Within r2SCAN, YPd2Si2 (I4/mmm) (remark: not checked against measurements) is found to have a squared Drude plasma frequency (ħω_p)² along a of 22.3 eV² and a ħ²ω_p² (Drude, E ∥ c) of 48.2 eV².
Within RPBE//rev-vdW-DF2, SiH₃CH₃/HfSi(210) (Si termination, lattice parameters b < c < a) (remark: the same calculation in rev-vdW-DF2 missed its lab check on binding energies) is found to have a free energy of adsorption with harmonic vibrational contributions at 200 °C and 10 Pa of 0.74 eV, a free energy of adsorption with harmonic vibrational contributions at 300 °C and 10 Pa of 0.99 eV and a free energy of adsorption with harmonic vibrational contributions at 400 °C and 10 Pa of 1.24 eV.